First-principles data

θ-Al2O3 (C2/m), Mg on Al's site next to Si on Al's site, charge +1, spin 1/2, on the Al site with 4 O at a mean 1.77 Å and the Al site with 6 O at a mean 1.93 Å, about C1 symmetry, nucleus: O with 3 Al at 1.77 to 1.88 Å, 2.6 Å from the atom with the most spin
functional: r²SCAN on HSE06 geometries
remark: HSE06, which gave the structure, may spread the hole too far
electric quadrupole interaction constant eQV_zz/h of O-17: 3.33 MHz
Voronoi atomic spin population ρ: 0.081 electrons

ferroelectric orthorhombic HfO2, Ta-Sc pair (Ta(Hf)–Sc(Hf)), charge -1, spin 1/2, about C1 symmetry, nucleus: O with 1 Ta at 2.04 Å and 2 Hf at 2.11 to 2.14 Å, 2.04 Å from the atom with the most spin
functional: r²SCAN on HSE06 geometries
remark: the electron may be partly the host's own
electric quadrupole interaction constant eQV_zz/h of O-17: 2.49 MHz
Voronoi atomic spin population ρ: 0.044 electrons